{"compound": "4H-SiC", "system": "N(C)–O(C) complex, 4H polytype, -1 charge state, C1 symmetry", "method": "r2SCAN", "mean separation of the defect's oxygen atom from 2 neighbouring silicon atoms [Å]": 1.654, "mean separation of the defect's nitrogen atom from 3 neighbouring silicon atoms [Å]": 1.770, "net spin magnetic moment [μ_B]": 0}